cleavage of the Zn–O bond of the Zn(OH)(H2O)2–OSn(OH)3 cluster by H3PO4 in aqueous solution (model of In, Ga, Zn or Sn oxide, e.g. IGZO or ITO), with 3 extra explicit water molecules and 1 M etchant, route where the new group first attaches to the metal by ωB97M-V/SMD//B3LYP-D4 (remark: this method missed its lab check; includes the metal's uptake of water; the metal may hold too few waters; forms with a further bridge, which can be much lower, were left out) → Eel(reactant complex) − Eel(separated reactants) -188.3 kJ/mol, Eel(TS1, Zn-O formation) − Eel(separated reactants) -182.8 kJ/mol, electronic energy of the pre-cleavage intermediate bearing a new non-water ligand on the metal, referenced to the free reactants -205.0 kJ/mol, TS2 electronic energy (Zn-O bond breaks, vs. free reactants) -188.4 kJ/mol, electronic energy change from the isolated reactants to the product complex -188.9 kJ/mol
α-Ga2O3 in R-3c, F on O's site by r²SCAN → Q_Bader(F), q = +1 -0.81 e
amorphous Si3N4 with 4.3 NH2 and 4.3 NH per nm², reaction N-H* + Ru(acac)3 → N-Ru(acac)2* + Hacac (Ru(acac)3 = tris(acetylacetonato)ruthenium) at a full inhibitor layer of acetic acid (bound by AcOH + NH2* → C2H3O2* + NH3; 4.3 per nm²), less one molecule per cell,, 1.16 nm² cell, gas at 10 Pa by transition-state theory on optB88-vdW//r2SCAN+rVV10 (remark: not checked against measurements; from a constrained structure, not a true saddle; its edge-sharing tetrahedra may be unusually reactive; one patch of a glass that a learned potential made; the slab has a lower form; with estimated vibrations) → log10 of net reaction events per site per second at 150 °C, disregarding competing reactions -20.0, log10 of net reaction events per site per second at 250 °C, disregarding competing reactions -15.4, log10 of net reaction events per site per second at 350 °C, disregarding competing reactions -13.5
amorphous In-Ga-Zn oxide (In:Ga:Zn = 1:1:2), H atom (neighbours Ga at 1.60 Å (which has 3 O), Ga at 1.82 Å (4 O), Zn at 2.24 Å (4 O); nearest O at 2.47 and 2.74 Å) at an O vacancy holding one H (charge +1; as H on metal; the missing O was bonded to 2 Ga and 1 Zn; nearest metals Ga at 1.7 Å, Ga at 1.9 Å, Zn at 2.0 Å, In at 3.2 Å and Zn at 3.4 Å) by HSE06 on r2SCAN geometries (remark: such values missed their lab check, which had only other elements; a learned potential made the glass) → ²H quadrupole coupling constant C_Q 0.085 MHz, quadrupolar asymmetry 0.33
orthorhombic (Pca2_1) HfO2(001) ferroelectric capacitor with V-terminated VN(111) electrodes at zero bias, monodomain film of 8 cation layers, rocksalt VN electrodes strained to the film lattice, sharp interfaces, P relative to cubic fluorite by HSE06 band edges on the r2SCAN+rVV10 line-up (remark: this method missed its lab check) → n-type Schottky barrier with polarisation pointing away from the interface 1.95 eV, electron barrier Φe at the interface with positive bound polarization charge 2.28 eV, depth of the valence-band maximum below the electrode Fermi level (P away from the interface) 4.22 eV, hole barrier Φh at the interface with positive bound polarization charge 3.89 eV
bcc Mo(001) / fcc Ir(001) junction, stacking from bottom to top, 10:13 coincidence cell, strain ≤ 0.8%, close-packed rows rotated by 15° from one crystal to the next by r²SCAN (remark: an idealized interface) → interplanar spacing across the interface between the lower Mo and upper Ir crystals 1.39 Å, minimum Mo-Ir distance between the bottom Mo layer and the top Ir layer 2.54 Å
one Sn atom on free-standing monolayer 1H-TaS2 with one S vacancy in the upper face, at the transition state for passing through by rev-vdW-DF2 → E_def(sheet) 5.63 eV
K–I pair (neutral atoms, isolated), lowest-energy electronic solution found, head-on encounter, energy as ECM by scalar-relativistic LDA (remark: not checked against measurements) → minimum approach distance at an energy of 1 eV 2.098 Å, minimum approach distance at an energy of 3 eV 2.000 Å, minimum approach distance at an energy of 10 eV 1.784 Å, minimum approach distance at an energy of 30 eV 1.490 Å, minimum approach distance at an energy of 100 eV 1.162 Å, minimum approach distance at an energy of 300 eV 0.865 Å
amorphous In-Ga-Zn oxide (In:Ga:Zn = 1:2:1), Zn atom (bonded to 5 O; 3.56 Å from the defect) at an O vacancy (charge 0; the missing O was bonded to 1 In, 2 Ga and 1 Zn; nearest metals Ga at 1.6 Å, In at 1.7 Å, Ga at 2.1 Å, Zn at 2.5 Å and Zn at 3.6 Å) by r²SCAN (remark: not checked against measurements; a learned potential made the glass; with the core hole its sign may differ) → initial-state Zn 1s core-level binding energy shift relative to the Zn average in the defect-free film -0.15 eV, ΔEB(Zn 1s, initial state) with respect to the same site in the defect-free cell -0.02 eV
the gas-phase dissociative electron attachment e⁻ + MoCp(CO)(NO) → MoCp(CO) + NO⁻ by ωB97M-V//ωB97X-D3(BJ) (remark: not checked against measurements; a ground state's spin is unsure) → thermochemical threshold Eth(0 K) 2.88 eV
(101)-oriented α-cristobalite SiO2 with single ≡Si–OH groups at a surface concentration of 4.9 nm⁻², (dimethylamino)trimethylsilane adsorbed, 1.63 nm² periodic slab, gas held at 10 Pa by transition-state theory on HSE06-D3(BJ)//r2SCAN+rVV10 (remark: not checked against measurements) → common logarithm of the fraction of sites occupied by the intact molecule at equilibrium at 250 °C, disregarding reactions -4.5
Ru(0001) with a terrace Cl density of 6.0 per nm², etch step *RuCl3 + *Cl → RuCl4(g) (the Ru is an adatom, and takes Cl from the terrace), 1.01 nm² supercell by r2SCAN+rVV10 → atomic charge of the reacting Cl atom at the transition state from Bader analysis -0.45 e
zb-GaN:Gd with Gd on 33.3% of cation sites, fully relaxed Ga32Gd16N48 supercell, one special quasi-random structure by r2SCAN+rVV10 (remark: not checked against measurements) → total energy relative to the wurtzite structure 63.8 meV per formula unit
alpha-Al2O3 in R-3c, no. 167, nitrogen at an interstitial site (N_i), charge +1, spin 1, about C1 symmetry, nucleus: Al with 6 O at 1.79 to 1.99 Å, 2.4 Å from the atom with the most spin by r2SCAN on HSE06 geometries (remark: a lower, rearranged state exists; the ground state is unsure; the isotropic part lacks core polarization) → isotropic component of the aluminum-27 hyperfine interaction 12.3 MHz, ²⁷Al anisotropic hyperfine constant b (A∥ = a + 2b) 2.09 MHz
gaseous Al(C2H5)2(MeCp), 10 Pa in 100 Pa of N2 by unimolecular rate theory on ωB97M-V//PBE0-D3(BJ) (remark: this method missed its lab check on main-group rates) → log₁₀ of the overall single-step unimolecular decomposition rate (s⁻¹) at 100 °C -10.3, log₁₀ of the overall single-step unimolecular decomposition rate (s⁻¹) at 200 °C -5.4, log₁₀ of the overall single-step unimolecular decomposition rate (s⁻¹) at 300 °C -2.2, log₁₀ of the overall single-step unimolecular decomposition rate (s⁻¹) at 400 °C 0.1, temperature at which the total single-step unimolecular decomposition rate constant reaches 0.01 s⁻¹ 305 °C
aqueous reaction HF + H6F2O4Si4 (SMILES F[Si]1(F)O[SiH2]O[SiH2]O[SiH2]O1) → SiF3(OSiH2OSiH2OSiH2OH), undissociated solutes at 1 mol L⁻¹ in pure water, no explicit solvent molecules by DLPNO-CCSD(T)/CBS//B3LYP-D4 plus ωB97M-V/SMD solvation (remark: checked against only a few measurements; the continuum hydrates HF too weakly) → ΔG_rxn at 25 °C 12.8 kJ/mol
c-In2O3, cobalt-for-indium substitution (CoIn), charge 0, spin 2, on the In site with 6 O at a mean 2.18 Å, about S6 symmetry, nucleus: In with 6 O at 2.17 to 2.19 Å, 5.07 Å from the atom with the most spin, mean of 6 alike by PBEsol on HSE06 geometries → NQCC of ¹¹⁵In 148 MHz, net spin within the atom's Voronoi cell 0.000 electrons
water-induced Si–H scission in the Si model cluster SiH(SiH3)2-H under aqueous conditions, no further explicit waters, etchant at 1 mol/L, direct path with no adduct by ωB97M-V/SMD//B3LYP-D4 (remark: this method missed its lab check) → Gibbs free energy barrier at 25 °C (largest rise from the reactants or any preceding minimum) 179.6 kJ/mol, log10 of the reaction rate per bond in 1/s from the Eyring equation for pure water at 25 °C -18.7
an extra Ga atom in hydrogenated amorphous silicon carbide (SiC:H) with 42% H, charge 0, mean over cells' lowest sites by PBEsol on r2SCAN geometries (remark: not checked against measurements; the glass is a bond-switching model) → dissolution energy relative to bulk Ga 1.79 eV, solution energy relative to an isolated Ga atom -1.28 eV
gas-phase bond fission of MoF2(NH2) yielding MoF(NH2) + F by r2SCAN-D4//ωB97X-D3(BJ) (remark: not checked against measurements) → D_0 5.53 eV
Mo on the Cu site at the (101)[010] symmetric tilt grain boundary of θ-CuAl2, solute coverage of 1.08 nm⁻² by PBEsol + Landauer transport (remark: the same calculation in r2SCAN missed its lab check on pure metals' clean boundaries; a lower structure of the clean boundary exists; may not be converged) → ΔγGB (specific resistance change from the clean GB) 0.256 fΩ m², RA 0.894 fΩ m², mean electron reflection probability 47.5 %, Landauer G/A 0.5314 ×10¹⁵ S/m²
precursor complex in the gas-phase ligand metathesis of IrF6 with Al(CH3)3 giving Ir(CH3)F5 and Al(CH3)2F, S = 3/2 by PBE0-D3(BJ)//ωB97X-D3(BJ) (remark: not checked against measurements; strong spin-orbit coupling is left out) → enthalpy at 298 K with respect to the infinitely separated reactants -187.2 kJ/mol
clean W(110) surface, reaction Hf(NMe2)4 → C8H23HfN4* + H* (by C-H scission; Hf(NMe2)4 = tetrakis(dimethylamido)hafnium) at a full inhibitor layer of acetylacetone (enol) (bound by Hacac → C5H7O2* + ½ H2; 2.7 per nm²), surface cell area 1.48 nm² by rev-vdW-DF2//r2SCAN+rVV10 (remark: not checked against measurements; an unconfirmed saddle) → transition-state level, with the zero of energy at the separated reactants 1.19 eV, activation barrier relative to the adsorbed state 1.83 eV, shift of the transition-state energy by the inhibitor, inhibited less uninhibited surface, each at its best site 4.23 eV
pristine RuAl (110) facet, C atom (in CHO2; bonded to 2 O, and to 2 Ru of the surface) of reacted HCOOH (split into CHO2 (on Al and Ru) and H (on Ru)), adsorbed at a surface density of 1.00 × 10¹⁴ per cm² by PBEsol ΔSCF on r2SCAN+rVV10 geometries (remark: not checked against measurements; other products may be lower) → C 1s core-electron binding energy shift (ΔCEBE) relative to C attached to H and 2 O in an isolated HCOOH molecule, after adding the adsorbate-free slab's work function -4.10 eV